DFT results

Calculations on the (010) surface of TaRuSi (Pnma) (5.8 Å film) with DFT-r2SCAN yield a surface energy of 3.00 J/m^2.
With DFT-HSE06, we obtain for AlGaIn₂As₄ (I-42m) a computed largest gap near EF of 1.169 eV and a computed E_LUMO − E_HOMO of 1.169 eV.
Calculations on substitutional niobium on the titanium site (next to 6 Ge) in Ti₃SiGe₂ (P6₃/mmc) (site fraction 1/18) with DFT-HSE06 yield a substitutional energy of 0.59 eV.
With rVV10, we obtain for a neutral tungsten antisite on the tantalum site (site 1 of 2) in MoWTa₂S₈ (P3m1) (48-atom cell, chemical potentials of the pure elements) an E_f of 0.70 eV.
With DFT-r2SCAN, we obtain for Y3Au4Si4 (Immm) a formation energy of -0.81 eV atom⁻¹.
Calculations on the (110) surface of SrCaO2 (P4/mmm) (22.3 Å film) with DFT-r2SCAN yield a surface energy of 0.61 J/m^2.
Calculations on Ga₅In₂P₂As₅ (Cm) with DFT-HSE06 yield a computed largest gap near EF of 1.262 eV and a computed E_LUMO − E_HOMO of 1.262 eV.
Calculations on the (001) surface of Sr2Rh3Sb4 (Fmmm) (6.6 Å film) with DFT-r2SCAN yield a mean NN distance of 2.836 angstrom, a slab thickness d between the centres of the outermost atoms of 3.980 angstrom and a minimum atomic pair distance r_min of 2.648 angstrom.
With PET-MAD-S 1.6 (machine-learned potential), we obtain for Zn₂Cd₄Se₅Te (Cm) a cell volume per atom of 27.7 Å³/atom.
With DFT-PBEsol, we obtain for a neutral missing tellurium atom (site 6 of 8) in a sheet of PdTiZr₂Te₈ (36-atom supercell) a work function of 4.62 eV.
With HISS, we obtain for SnZrCl6 (R-3) a computed largest gap near EF of 3.764 eV and a computed E_LUMO − E_HOMO of 3.764 eV.
With DFT-HSE06, we obtain for substitutional titanium on the zirconium site in ZrHfO (P2₁/c) (site fraction 1/8) an electronic density of states near the Fermi level (within about 0.4 eV) of 0.243 states/eV per atom.
Calculations on YRh2PdGa4 (R-3m) with DFT-PBEsol (remark: without LO-TO splitting) yield a highest phonon wavenumber at q = 0 (without LO–TO splitting) of 215 cm^-1.
Calculations on Re substituting for Si in Mg2SiO4 (Cmc21) (1 in 6) with MVS yield a total spin moment per cell of 3.024 μB and a maximum local spin moment of 2.372 μB.
With DFT-HSE06, we obtain for the (100) surface of TaNb2Ge2 (P4/mbm) (10.2 Å film) (remark: doubtful: it includes the strain energy of another functional's geometry) a surface energy of 2.28 J/m^2.
With DFT-r2SCAN, we obtain for Al₄CuNiCo₂ (Amm2) an electronic density of states near the Fermi level (within about 0.4 eV) of 0.461 states/eV per atom.
Calculations on a (110) slab of NaO₂ (Pa-3) (7.7 Å thick film) with r2SCAN+D4 yield an electron affinity χ of 3.07 eV.
With DFT-r2SCAN, we obtain for GaO (P4₁2₁2) a computed energy gap of 4.09 eV.
With SevenNet-l3i5 (machine-learned potential), we obtain for substitutional hafnium on the calcium site in Pt₃RhCa₂Si₄ (C222) (site fraction 1/6) a substitutional energy of 0.52 eV.
With DFT-HSE06, we obtain for substitutional calcium on the sodium site in ThNa₂Rb₂O₄ (C2/m) (site fraction 1/6) a computed largest gap near EF of 2.820 eV and a computed E_LUMO − E_HOMO of 0.000 eV.
With HISS+SOC, we obtain for a (110) slab of WNbTa₄ (P4/mmm) (6.9 Å thick film) a work function of 4.97 eV.
Calculations on RuTa₂N₃ (P-62m) with DFT-PBEsol yield a second-order elastic constant C33 of 756.1 GPa, a second-order elastic constant C44 of 97.78 GPa, a VRH Poisson's ratio of 0.367, a polycrystalline longitudinal elastic wave velocity vl of 6.017 km s⁻¹, a polycrystalline transverse sound velocity of 2.758 km s⁻¹ and an elastic Debye temperature θD of 417.7 K.
With DFT-r2SCAN, we obtain for a (100) slab of PtVNb₆ (I4/mmm) (6.8 Å thick film) a mean NN distance of 2.720 angstrom, a slab thickness d between the centres of the outermost atoms of 4.599 angstrom and a minimum atomic pair distance r_min of 2.662 angstrom.
Calculations on MnVZr₂Ge₂ (P-4m2) with PET-OMat-S (machine-learned potential) yield a formation energy of -0.62 eV atom⁻¹.